Computed values

[r²SCANh] Zn8Ta7O27NS [P1]: calculated bandgap = 4.63 eV
[r²SCAN+U] ZnMnTeO6 [P312]: largest site-resolved magnetic moment = 2.59 Bohr magnetons, saturation magnetization = 0.00 T, FM stabilisation energy against the most favourable competing order = -2 meV per magnetic atom
[DFT-PBEsol] Sn2AuZr6 [P-62m]: E_form = -0.51 eV atom⁻¹
[hybrid DFT (HSE06)] La2C3N6 [C2/m]: E_form = -0.82 eV atom⁻¹ [measured: La2C3N6 (phase not stated): formation enthalpy -229 kcal/mol, or -0.903 eV/atom (298 K)]
[DFT (r2SCAN)] Pt2Ta(013) surface [Immm]: γ_surf = 2.42 J/m^2
[RPA, on RPBE's structures] Ti2CN [P4/nmm], (001) surface, sites: 1: H adsorption energy (RPA) = 0.73 eV
[DFT (r2SCAN)] HfY2N2 [P6_3/mmc]: total magnetic moment per atom = 0.00 μ_B/atom
[DFT (r2SCAN)] Ru15Ti9Ge8 [F-43m]: largest site-resolved magnetic moment = 1.10 Bohr magnetons, saturation magnetization = 0.06 T, unsigned degree of spin polarisation at E_F = 76 %, FM stabilisation energy against the most favourable competing order = 9 meV per magnetic atom
[r²SCAN+rVV10] PdGaGe2Ir2Te3 [P2_1/c]: calculated density = 9.91 g/cc, cohesive energy E_c = 4.68 eV atom⁻¹
[DFT (r2SCAN)] AlTi2B2 [Cmmm]: total magnetic moment per atom = 0.00 μ_B/atom
[r²SCAN+rVV10] CsMgI3 [P63/mmc], (11-20) surface: γ_surf = 0.20 J/m^2
[DFT (r2SCAN)] LiNbO3-type ZnSnO3 [R3c], (11-23) surface (remark: may be polar): γ_surf = 1.73 J/m^2
[DFT (r2SCAN)] Y2PbO2 [I4/mmm]: incompressibility = 66 GPa
[DFT (r2SCAN)] Na2Sc24Sb6N21 [C2/m]: E_form = -1.84 eV atom⁻¹
[DFT (r2SCAN)] Zr7HfSi10Se2 [Amm2]: E_form = -0.93 eV atom⁻¹
[r²SCAN+rVV10] CuBS2(110) surface [I-42d]: ionization energy = 5.57 eV
[DFT (r2SCAN)] Rh3Ni [Cmcm]: total magnetic moment per atom = 0.78 μ_B/atom
[r²SCAN+rVV10] TiLi4Se4(100) surface [Pnma]: ionization energy = 5.64 eV
[DFT (r2SCAN)] Be4Cu2La2Ca [Cmmm]: total magnetic moment per atom = 0.00 μ_B/atom
[hybrid DFT (HSE06)] GaMgBO4 [Imma]: calculated lowest direct bandgap = 5.29 eV
[r²SCAN+rVV10] Ga4AgAs3Se2 [I-4m2]: calculated density = 5.48 g/cc, signed distance to the hull of all other phases (positive above) = 14 meV/atom, cohesive energy E_c = 3.44 eV atom⁻¹
[DFT (r2SCAN)] W4Y5LaSb2O24 [P2]: volume = 13.0 A^3/atom
[DFT (r2SCAN)] TiRa4O6 [I4/mmm]: G-modulus = 40 GPa, elastic modulus (E) = 104 GPa
[DFT-PBEsol] CrNb31Ge15B [Cm]: total magnetic moment per atom = 0.00 μ_B/atom
[r²SCAN+rVV10] NbCuK2Se4 [Fddd]: E_form = -1.08 eV atom⁻¹
[DFT-PBEsol] PtNi3N(310) surface [Pm-3m], non-spin-polarized: γ_surf = 2.07 J/m^2
[DFT (r2SCAN)] Rh2InSn3 [Fmm2]: calculated bandgap = 0.00 eV
[DFT (r2SCAN)] BaGdB3C3 [Cmce]: volume = 14.4 A^3/atom
[r²SCAN+rVV10, for its lowest face] AlB2 [P6/mmm]: surface energy = 1.29 J/m^2, Φ = 4.89 eV
[hybrid DFT (HSE06)] CaTi2O5 [Cmmm]: calculated bandgap = 2.96 eV
[DFT (r2SCAN)] VMn4N5 [I4/mmm]: E_form = -0.70 eV atom⁻¹
[band alignment (HSE06, as a correction to r²SCAN+rVV10)] MnCd4TeSe4(210) surface [I-4]: minimum band offset relative to CdTe (HSE06) = -0.29 eV, hole barrier height Φ_h from CdTe (HSE06, most stable facet) = 0.20 eV, electron injection barrier from CdTe at the most stable face (HSE06) = -0.29 eV